We ran r²SCAN on La15In4Sn (P4/mmm) and found that its log moment slope with log volume is 14.8 and its hydrostatic bulk modulus is 37.0 GPa.
When MnCo5 (Cmmm) is calculated with r²SCAN, the log moment slope with log volume is 0.52 and the hydrostatic bulk modulus is 178 GPa.
We ran r2SCAN+rVV10 on Ta2VSe6 (C2/m) and found that its log moment slope with log volume is 0.84 and its hydrostatic bulk modulus is 28.1 GPa.
We ran r²SCAN on ZrFe6Al6 (Immm) and found that its log moment slope with log volume is 1.91 and its hydrostatic bulk modulus is 123 GPa.
We ran r²SCAN on ErV2Ga4 (I4/mmm) (remark: 4f moments left out) and found that its log moment slope with log volume is 2.21 and its hydrostatic bulk modulus is 103 GPa.
We ran r²SCAN on ScZrTi2P2 (I4mm) and found that its log moment slope with log volume is 2.94 and its hydrostatic bulk modulus is 139 GPa.
When FeIr2 (C2/m) is calculated with r²SCAN, the log moment slope with log volume is 0.91 and the hydrostatic bulk modulus is 278 GPa.
When Gd10Si8O3 (P6/mmm) is calculated with r²SCAN, the log moment slope with log volume is 0.01 and the hydrostatic bulk modulus is 96.6 GPa.
We ran r²SCAN on copper(III) oxide (Cmmm) and found that its log moment slope with log volume is -0.88 and its hydrostatic bulk modulus is 161 GPa.
When Ta2CrMn8Al (Cm) is calculated with r²SCAN, the log moment slope with log volume is 1.86 and the hydrostatic bulk modulus is 82.2 GPa.
We ran r²SCAN on CePdCd (P-62m) and found that its log moment slope with log volume is 0.74 and its hydrostatic bulk modulus is 74.6 GPa.
We ran r2SCAN+U on Sr5Fe5O14 (Pmmm) and found that its log moment slope with log volume is 0.18 and its hydrostatic bulk modulus is 151 GPa.
We ran r²SCAN on Mn2Pd5Cu (I4/mmm) and found that its log moment slope with log volume is 0.14 and its hydrostatic bulk modulus is 161 GPa.
We ran r²SCAN on Sc3Co4P4 (Immm) and found that its log moment slope with log volume is 6.49 and its hydrostatic bulk modulus is 162 GPa.
When Zr6Ga2C (P21/c) is calculated with r²SCAN, the log moment slope with log volume is 6.57 and the hydrostatic bulk modulus is 107 GPa.
When Ni9ZnSn2 (P4/mmm) is calculated with r²SCAN, the log moment slope with log volume is 1.41 and the hydrostatic bulk modulus is 187 GPa.